| Compound | Symmetry | Method | Incompressibility [GPa] |
|---|---|---|---|
| Fe₄Co₈Al₃P | Pm3̄m | DFT (r2SCAN) | 211 |
| Li₂CoO₂ | I4₁/acd | r2SCAN+U | 93 |
| HfZr3Re6Zn2 | P3m1 | DFT (r2SCAN) | 210 |
| YB₃C₃ | Pm3̄n | DFT (r2SCAN) | 263 |
| Rh2WO6 | P42/mnm | r2SCAN+U | 257 |
| Mn₉Te₂Cl₁₆ | Pnnm | r2SCAN+rVV10 | 45 |
| RbAl(SeO4)2 | P-3 | DFT (r2SCAN) | 29 |
| FeO2 | P42/mnm | DFT (r2SCAN) | 138 |
| SrRuN | P4₂/mmc | DFT (PBEsol) | 106 |
| MgVMo3N6 | P6322 | DFT (PBEsol) | 265 |
| Ba2NiIrO6 | R-3m | DFT (r2SCAN) | 114 |
| Mn₃FeV₂F₁₂ | P2 | r2SCAN+U | 92 |
| CoCrMoO₄ | Imma | r2SCAN+U | 179 |
| LiClO₄ | Pnma | DFT (r2SCAN) | 30 |
| FeNi₂Pt₂ | Cmmm | DFT (r2SCAN) | 220 |
| Ta2Os3In | P-3m1 | DFT (r2SCAN) | 268 |